Simulation summary

- Ti4AuZnC2 (titanium gold zinc carbide) (space group No. 187), (11-20) surface plane, 7.6 Å thin film: DFT (r2SCAN) mean nearest-neighbour (NN) spacing 2.194 Å, geometric slab thickness excluding atomic radii 6.548 Å, minimum nearest-neighbour distance 1.999 Å
- intermetallic Y2Rh2Zn(100) surface (space group No. 15), 9.5 Å thin film: hybrid DFT (HSE06) work function φ 3.25 eV
- hcp Co, Ca_Co defect, 1/36 substitution: DFT (r2SCAN) substitution energy 3.16 eV
- intermetallic Co3Cu4 (space group No. 166): EAM (force field) arithmetic mean of the Voigt and Reuss shear moduli 58.90 GPa, VRH Young's modulus 154.4 GPa, elastic stiffness c11 244.7 GPa, elastic stiffness c12 99.22 GPa, elastic stiffness c13 71.93 GPa, elastic stiffness c33 249.7 GPa
- intermetallic Sc3Co2Zn3 (space group No. 189), Zn_i (q = 0) defect, relative to the pure elements, supercell of 24 atoms: DFT (PBEsol) formation energy E_f -0.03 eV
- full-Heusler HfNi2Sn: r2SCAN+SOC electronic DOS in a window of about ±0.4 eV centered on the Fermi energy 0.490 states/eV per atom
- NiTeS2(11-20) surface (space group No. 166), 3.4 Å thin film: r2SCAN-L electronic DOS in a window of about ±0.2 eV centered on the Fermi energy 0.743 states/eV per atom
- BSF (space group No. 38), S_i (q = 0) defect, relative to the pure elements, supercell of 24 atoms: N12 (remark: doubtful: it includes the strain energy of another functional's geometry) formation energy E_f 1.20 eV
- La6Te3SeS2(010) surface (space group No. 12), 12.9 Å thin film: vdW-DF electronic DOS in a window of about ±0.2 eV centered on the Fermi energy 0.614 states/eV per atom
- UFe2Si2 (uranium iron silicide) (space group No. 139), (100) surface plane, 7.8 Å thin film: DFT (r2SCAN) (remark: doubtful) net spin moment 0.22 μ_B/atom
- intermetallic Zr3Ir2PdAl3 (space group No. 189): DFT (PBEsol) electronic DOS in a window of about ±0.4 eV centered on the Fermi energy 0.436 states/eV per atom
- intermetallic Y2Ni2Sn(100) surface (space group No. 127), 7.3 Å thin film: SevenNet-l3i5 (machine-learned potential) surface formation energy 1.04 J m⁻²
- intermetallic La2PdGa10 (space group No. 139): PET-OMat-S (machine-learned potential) volume 20.2 A^3/atom
- PbBiO2F (space group P21/m), Sn substituting for Pb, 1 in 6: DFT (PBEsol) substitution energy -0.28 eV
- BeCdO2 (space group I-42d), (110) surface, 6.5 Å film: DFT (r2SCAN) electron affinity χ 3.84 eV
- intermetallic Sr2NiCu (space group No. 160), V_Sr (q = 0) defect (site 2 of 2), supercell size: 28 atoms: BEEF-vdW electronic DOS in a window of about ±0.4 eV centered on the Fermi energy 0.691 states/eV per atom
- Pd2NiTe2 (palladium nickel telluride) (space group No. 72), (010) surface plane, 5.6 Å thin film: hybrid DFT (HSE06) electronic DOS in a window of about ±0.2 eV centered on the Fermi energy 0.473 states/eV per atom
- Sc4Zn3Si (scandium zinc silicide) (space group No. 166), V_Zn (q = 0) defect (next to 8 Sc and 6 Zn), supercell size: 32 atoms: TM electronic DOS in a window of about ±0.4 eV centered on the Fermi energy 0.752 states/eV per atom
- Mg2IrInO6 (magnesium iridium indium oxide) (space group No. 146), Ru_Ir defect, 1/4 substitution: DFT (PBEsol) (remark: not the ground state) net spin magnetization integrated over the cell 9 Bohr magnetons, largest atomic spin magnetic moment 1.608 Bohr magnetons
- GaAl5P6 (gallium aluminum phosphide) (space group No. 157), In_Al defect (site 1 of 2), 1/15 substitution: B1WC calculated widest DOS gap near the Fermi level EF 2.477 eV, calculated E_LUMO − E_HOMO 2.477 eV
- PtAu2 (space group I4/mmm), neutral Pt vacancy, 27-atom cell, Au-rich: r2SCAN+SOC (remark: doubtful: it includes the strain energy of another functional's geometry) formation energy E_f 0.66 eV
- MgScInS4 (space group Imma), Se substituting for S (next to 1 In, 2 Mg and 1 Sc), 1 in 16: DFT (PBEsol) substitution energy 0.44 eV
- Hg3Zn5FeSe9 (mercury zinc iron selenide) (space group No. 157), intermediate pair: MS-PBEl (remark: doubtful: it includes the strain energy of another functional's geometry) defect pairing energy (negative when pairing is favourable) 0.065 eV
- Pb4SnS4Se (space group No. 8): hybrid DFT (HSE06) calculated VBM–CBM gap 0.65 eV
- CoNi2Se4 (space group C2/m), (010) surface, 7.2 Å film: DFT (r2SCAN) work function φ 5.13 eV
- YScB4 (yttrium scandium boride) (space group No. 191): rev-vdW-DF2 electronic DOS in a window of about ±0.4 eV centered on the Fermi energy 0.320 states/eV per atom
- intermetallic TiZr2Ga2 (space group No. 127): DFT (r2SCAN) bulk modulus B 120 GPa
- Cr6AlP (chromium aluminum phosphide) (space group No. 200), Bi_P defect, 1/4 substitution: MS-PBEl substitution energy 4.16 eV
- Ti5AlSb2 (titanium aluminum antimonide) (space group No. 140): hybrid DFT (HSE06) calculated VBM–CBM gap 0.00 eV
- Pt6CuAgZn (space group Fmm2): DFT (r2SCAN) electronic DOS in a window of about ±0.4 eV centered on the Fermi energy 0.823 states/eV per atom, E_mix (ref. Pt6Cu2Zn and Pt6Ag2Zn, both Fmmm) 16.36 meV/atom
- AgInSe2 (space group R-3m), Bi substituting for Se, 3.85% Bi: DFT (PBEsol) electronic DOS in a window of about ±0.4 eV centered on the Fermi energy 0.331 states/eV per atom
- Co6Al5Ge (cobalt aluminum germanide) (space group No. 65), (010) surface plane, 18.0 Å thin film: BEEF-vdW electronic DOS in a window of about ±0.2 eV centered on the Fermi energy 0.574 states/eV per atom, near-EF spin polarization 12.01 %, largest atomic spin magnetic moment 0.212 Bohr magnetons